DFT results

When Ti2FeIr (space group Fm-3m) is calculated with DFT (LDA), the mean density of states in a window of roughly ±0.4 eV centred on E_F is 0.744 states/eV per atom, the spin polarization near the Fermi level is 38.68 % and the max. atomic spin moment m_s is 0.976 μB. When Ga1 La1 Te2 (space group Pmn2₁) is calculated with TPSS, the median of the optical transition energies is 3.043 eV. When Ni1 Ru1 (space group P4/nmm) is calculated with MACE-MPA-0 (machine-learned potential), the formation enthalpy is 0.11 eV/atom. We ran DFT-PBEsol on Bi1 Lu1 O4 (space group C2/c) and found that its average electron effective mass is 0.24 m_0.